Computed values

the Al adatom on Lu-terminated C15 Al2Lu(100), ideal cut, lowest-energy termination | r2SCAN meta-GGA (remark: not checked against measurements; uses lower magnetic states in which it wasn't relaxed; this ideal face wouldn't be stable in equilibrium) | Vineyard attempt frequency (along the slower of two perpendicular surface axes) 46 THz | magnitude of the saddle's imaginary frequency (along the slower of two perpendicular surface axes) 2.7 THz
Pd (Fm-3m), C trapped at a vacancy, C next to 5 Pd, including the vacancy's formation, C taken from CH4 with release of H2 | RPBE on rescaled r²SCAN geometries (remark: not checked against measurements; run without spin, though r2SCAN would give the crystal moments; a site further from the vacancy may bind it more) | heat of solution without zero-point correction 2.83 eV | heat of solution with the ZPE correction calculated in r2SCAN 2.28 eV
bare Mo(110), reaction FC6H4NH2 → C6H5FN* + H* (by C-H scission), 1.12 nm² cell, gas at 10 Pa | transition-state theory on r²SCAN+rVV10 (remark: this method missed its lab check on sticking probabilities; assumes that the H is carried off; with estimated vibrations) | base-10 logarithm of the per-site net rate in s⁻¹ at 150 °C, assuming no competing reactions 3.7 | base-10 logarithm of the per-site net rate in s⁻¹ at 250 °C, assuming no competing reactions 4.3 | base-10 logarithm of the per-site net rate in s⁻¹ at 350 °C, assuming no competing reactions 4.3 | base-10 logarithm of the per-site net rate in s⁻¹ at 450 °C, assuming no competing reactions 4.3
NH2/NH-terminated β-Si3N4(0001) with 6.0 NH2 nm⁻² and 6.0 NH nm⁻², surface N atom (bonded to 2 Si, and to Hf of the adsorbate; 1.4 Å below the adsorbate-free surface's top heavy atom) beside the adsorbed product of the step N-HfCl3* + N2H4 → N-HfCl2(NHNH2)* + HCl (earlier: HfCl4 binds at N-H and loses Cl as HCl), areal coverage of 0.67 per square nanometer | PBEsol ΔSCF on r²SCAN+rVV10 geometries (remark: its lab check passed, but had no case like this; the product may have lower forms) | nitrogen 1s ionisation energy referred to the adsorbate-free surface's vacuum level after calibration against a single measured line 399.98 eV | N 1s BE shift from the substrate signal -0.57 eV
SiF2N(CH3)2 adsorbate on the Ni/Si-terminated NiSi(111) facet | optB88-vdW//rev-vdW-DF2 (remark: the same calculation in rev-vdW-DF2 missed its lab check) | formation energy against CH4(g), NH3(g), SiH4(g), HF(g) and H2(g) -2.92 eV
AlCo (Pm-3m), freestanding NW (wire axis ∥ [100], D = 0.96 nm), 18-atom Al9Co9 repeat unit | DFT (PBEsol) (remark: not checked against measurements) | formation energy per atom relative to the parent bulk crystal at 0 K 0.850 eV atom⁻¹ | excess energy normalized by the nominal surface area at 0 K 2.89 J m⁻²
a-InGaZnO4 (cooling rate 270 K/ps), In atom (with a share of the trapped electrons; neighbours O at 2.17, 2.25 and 2.48 Å; nearest metal Zn at 2.65 Å; 3.49 Å from the defect) at interstitial H (charge -1; as a hydroxyl; nearest metals Ga at 2.5 Å, Zn at 2.6 Å, Zn at 2.7 Å, In at 2.7 Å and Zn at 2.8 Å) | r2SCAN meta-GGA (remark: such values missed their lab check, which had only other elements; a learned potential made the glass; it may ionize in a larger cell; metals trap two of the electrons, and in HSE06 such forms are almost never as stable as charge +1; includes a lasting rearrangement of the glass; the sign means little, as η is near 1) | C_Q (e²qQ/h) of ¹¹⁵In 357 MHz | η_Q 0.93
gaseous TaI4⁻, triplet, anion of: tantalum tetraiodide | ωB97M-V//ωB97X-D3(BJ) (remark: the singlet is spin-contaminated, so the true gap is probably about twice this) | singlet energy relative to the triplet (without ZPE) 0.29 eV
anatase-phase TiO2 in which zirconium replaces 3 of the titanium atoms in 8 formula units, single quasirandom atomic arrangement, relaxed to σ_ij = 0 | DFT (PBEsol) (remark: the same calculation in r2SCAN+rVV10 missed its lab check; these methods wrongly put other TiO2 phases below rutile) | energy relative to rutile -72.8 meV per formula unit
ZrO2:La,Ti (antipolar Pbca, La = 6.25% of cations, Ti = 3.12% of cations, compensating V_O = 1.56% of O sites), stress-free, Zr29La2TiO63 SQS supercell, one configuration | r²SCAN+rVV10 (remark: not checked against measurements) | relative energy with respect to the ferroelectric Pca2_1 phase -9.4 meV per formula unit
Br2 on clean Si(100)-p(2×2) with buckled dimers, coverage 0.85 per nm², reacted: split into 2 × Br (on Si), 1 Br-Br bond opened | r²SCAN+rVV10 | total Bader charge of the atoms originally in the adsorbate -1.38 e | change in vacuum level on adsorption 0.20 eV
the reaction Al(N(CH3)2)2F* → Al(N(CH3)2)F* + N(CH3)2* on Al-terminated Al3Ta(110) | rev-vdW-DF2 | breaking Al-N bond distance at the TS 2.76 Å | imaginary frequency of the transition state (magnitude, rigid slab) 184 1/cm | net QTAIM charge on the adsorbate in the transition state -1.16 e | zero-point energy correction to the forward activation energy -0.02 eV
methylated amorphous SiO2 (a model of SiOCH), with 2.8 Si-CH3 and 1.4 OH per nm², reaction O-H* + TaCl5 → O-TaCl4* + HCl, 1.45 nm² cell | optB88-vdW//r²SCAN+rVV10 (remark: r2SCAN+rVV10 missed its lab check on barriers; one patch of a glass that a learned potential made; the slab may have a lower form) | energy barrier with respect to the adsorbed state 0.59 eV | TS energy relative to separated reactants -0.43 eV
Cu4Lu3Si4 (Immm), r2SCAN-optimized geometry with lattice parameters a < b < c | LAK | ρ₀λ product along a (constant mean free path approximation) 19.9 ×10⁻¹⁶ Ω m² | product of bulk resistivity and electron mean free path for current along b, with constant mean free path 29.0 ×10⁻¹⁶ Ω m² | ρλ along the c axis at constant λ 45.8 ×10⁻¹⁶ Ω m² | constant-mean-free-path ρλ (harmonic mean over the three principal axes) 28.1 ×10⁻¹⁶ Ω m²
CH3C(O)2CHC(CH3)O* → CH3C(CH)O* + CH3C(O)O* on Ir(111) | harmonic transition-state theory on RPBE//rev-vdW-DF2 | decadic logarithm of the forward rate coefficient in s⁻¹ at 200 °C 12.0 | decadic logarithm of the forward rate coefficient in s⁻¹ at 300 °C 12.2 | decadic logarithm of the forward rate coefficient in s⁻¹ at 400 °C 12.4 | 300 °C reverse rate constant per site at unit coverages, log10(k/s⁻¹) -3.4
Ta(210) (Im-3m), miscut from (110), without reconstruction | LDA on rescaled PBEsol geometries (remark: not checked against measurements) | work function φ 4.35 eV [measured: Ta (bcc, Im-3m): work function = 4.1 eV (average apparent electron work function)]